Si₈GeCSn₆ (Cm)
functional: AM05
atomic volume: 24.0 Å3/atom

WC-type NbN(11-20) slab, 4.4 Å thick film
functional: PET-MAD-S 1.6 (machine-learned potential)
surface formation energy: 3.20 J m-2

beta-Si₃N₄(0001) slab, 4.4 Å thick film
functional: PET-OMAD-S (machine-learned potential)
surface formation energy: 2.96 J m-2
experimental value: Si3N4 (phase not stated): mean surface energy 1.8 J/m² (clean powder)

HfZrW₄ (F-43m), neutral W vacancy, 24-site supercell, all Δμ = 0 relative to the elemental phases
functional: PBE
E_f: 4.07 eV

TiClF(11-20) slab (P6₃/mmc), 8.1 Å thick film
functional: LDA
electron affinity: 4.27 eV

GeSi₂N₄ (Pm)
functional: r2SCAN
theoretical largest eigenvalue gap in the neighborhood of the Fermi level: 4.276 eV
theoretical E_LUMO − E_HOMO: 4.276 eV

Ti₂Cr₆CN₃ (C2)
functional: PBE
ΔH_mix relative to Ti₈CN₃ (C222) and Cr₈CN₃ (C222): 3.173 meV/atom

In₅N₂P₂As(100) slab (I-4m2), 7.9 Å thick film
functional: PBEsol
E_vac − EF: 4.69 eV